First-principles data

[CCSD(T) with a fixed core hole on r2SCAN+rVV10 geometries] gaseous butanethiol (BuSH), C atom (bonded to 3 H and C), isolated molecule: C 1s core-level shift with respect to C bound to 4 H atoms in gaseous CH4 = -0.20 eV
[r2SCAN ΔSCF on r2SCAN+rVV10 geometries] hydroxylated (001) face of anatase-phase TiO2 bearing 4.7 terminal OH groups per square nanometer, C atom (in C6H16N2Ti; bonded to 2 H, N and C; one of 2 alike) of the adsorbed product of the step O-H* + O-Ti(NEtMe)3* → (O)2Ti(NEtMe)2* + HNEtMe (earlier: Ti(NEtMe)4 binds at O-H and loses NEtMe as HNEtMe), adsorbate coverage of 0.78 per nm² (remark: not checked against measurements; the real surface's full reconstruction is left out; the product may have lower forms): core-level C 1s binding-energy shift (relative to C bonded to 2 H, N and C in gaseous Ti(NEtMe)4) = 0.22 eV, initial-state part of the C 1s shift (relative to C bonded to 2 H, N and C in gaseous Ti(NEtMe)4) = 1.02 eV, final-state (screening) part of the C 1s shift (relative to C bonded to 2 H, N and C in gaseous Ti(NEtMe)4) = -0.80 eV
[PBEsol ΔSCF on r2SCAN+rVV10 geometries] hydroxylated monoclinic ZrO2(-111), with 4.5 bridging OH per nm², C atom (bonded to 4 C) of intact adsorbed tBuCOOH, coverage 0.75 per nm² (remark: not checked against measurements; at best metastable, as a reacted form is lower): core-level C 1s binding-energy shift (relative to C bonded to 4 C in gaseous tBuCOOH) = -0.75 eV
[PBEsol ΔSCF on r2SCAN+rVV10 geometries] clean (0001) surface of ruthenium, C atom (bonded to 3 H and C) of intact adsorbed Pt(MeCp)Me3, adsorbate coverage of 0.99 per nm² (remark: not checked against measurements; partly dissociated, with a bond stretched by over 18%; at best metastable, as a reacted form is lower): core-level C 1s binding-energy shift (relative to C bonded to 3 H and C in gaseous Pt(MeCp)Me3, after adding the adsorbate-free surface's work function) = -1.05 eV
[RPBE ΔSCF on r2SCAN+rVV10 geometries] clean (111) surface of platinum, C atom (bonded to 3 H and N; one of 6 alike) of intact adsorbed HfCp(NMe2)3, adsorbate coverage of 0.94 per nm² (remark: not checked against measurements): chemical shift ΔEb of the C 1s core level, vacuum-referenced by adding the adsorbate-free surface's work function, relative to C bound to 3 H and N in an isolated HfCp(NMe2)3 molecule = 0.03 eV
[PBEsol ΔSCF on r2SCAN+rVV10 geometries] bare MgO(100) surface, C atom (in C4F5; bonded to 2 F and C) of reacted hexafluorobutadiene (split into C4F5 (on Mg and O) and F (on Mg)), adsorbate coverage of 0.71 per nm² (remark: not checked against measurements; other products may be lower; less sure, as electrons probably drifted into a level that the hole pulls down): C 1s core-electron binding energy shift (ΔCEBE) relative to C bound to 2 F and C in an isolated C4F6 molecule = -1.71 eV
[PBEsol ΔSCF on r2SCAN+rVV10 geometries] amorphous Al2O3 surface at a coverage of 7.2 F atoms per nm², C atom (bonded to H, O and 2 C) of intact adsorbed AlMe2(OiPr), adsorbate coverage of 0.90 per nm² (remark: not checked against measurements; one small patch, and a learned potential made the glass; the surface is metastable, as it has a lower form; a bond of the surface opens): C 1s core-level shift with respect to C bound to H, O and 2 C in gas-phase dimethylaluminum isopropoxide = 0.76 eV
[r2SCAN ΔSCF on r2SCAN+rVV10 geometries] clean (111) surface of iridium, C atom (in C14H17Ru; bonded to C and Ru, and to 3 Ir of the surface) of reacted Ru(EtCp)2 (split into C14H17Ru (on Ir) and H (on Ir)), adsorbate coverage of 0.98 per nm² (remark: not checked against measurements; other products may be lower): core-level C 1s binding-energy shift (relative to C bonded to H, 2 C and Ru in gaseous Ru(EtCp)2, the higher in binding energy of 2 such, after adding the adsorbate-free surface's work function) = -0.14 eV, initial-state part of the C 1s shift (relative to C bonded to H, 2 C and Ru in gaseous Ru(EtCp)2, the higher in binding energy of 2 such, after adding the adsorbate-free surface's work function) = 2.99 eV, final-state (screening) part of the C 1s shift (relative to C bonded to H, 2 C and Ru in gaseous Ru(EtCp)2, the higher in binding energy of 2 such, after adding the adsorbate-free surface's work function) = -3.13 eV
[HSE06 ΔSCF on r2SCAN+rVV10 geometries] hydroxylated hexagonal La2O3(0001) surface at a coverage of 10.0 OH nm⁻², C atom (bonded to 3 F and C; one of 2 alike) of intact adsorbed hexafluoroacetylacetone (enol), adsorbate coverage of 0.83 per nm² (remark: not checked against measurements; one of several forms of this termination; the surface is metastable, as it has a lower form; a bond of the surface opens; a little less sure, as it converged slowly): C 1s core-level shift relative to C bonded to 3 F and C in gas-phase Hhfac, averaged over 2 such atoms = -3.23 eV
[r2SCAN ΔSCF on r2SCAN+rVV10 geometries] fluorinated monoclinic HfO2(-111) surface (18.3 F/nm²), C atom (bonded to 3 H and Al; one of 2 alike) of intact adsorbed AlMe2(OiPr), adsorbate coverage of 0.76 per nm² (remark: not checked against measurements; the surface is metastable, as it has a lower form; a bond of the surface opens): ΔEB(C 1s) relative to gaseous Me2AlOiPr (reference C bound to 3 H and Al) = -0.12 eV, initial-state part of the C 1s shift (relative to C bonded to 3 H and Al in gaseous AlMe2(OiPr)) = 0.80 eV, ΔEFS(C 1s) relative to C bonded to 3 H and Al in gaseous AlMe2(OiPr) = -0.92 eV
[CCSD(T) with a fixed core hole on r2SCAN+rVV10 geometries] gaseous butane, C atom (bonded to 2 H and 2 C; one of 2 alike), one molecule in free space: C 1s core-level shift with respect to C bound to 4 H atoms in gaseous CH4 = -0.38 eV
[r2SCAN ΔSCF on r2SCAN+rVV10 geometries] bare GaN(10-10) surface, C atom (in CH3; bonded to 3 H, and to Ga of the surface) of reacted AlMe2(OiPr) (split into C4H10AlO (on Ga and N) and CH3 (on Ga)), adsorbate coverage of 1.01 per nm² (remark: not checked against measurements; other products may be lower): ΔEB(C 1s) relative to gaseous Me2AlOiPr (reference C bound to 3 H and Al) = -1.30 eV, initial-state part of the C 1s shift (relative to C bonded to 3 H and Al in gaseous AlMe2(OiPr)) = 0.45 eV, ΔEFS(C 1s) relative to C bonded to 3 H and Al in gaseous AlMe2(OiPr) = -1.75 eV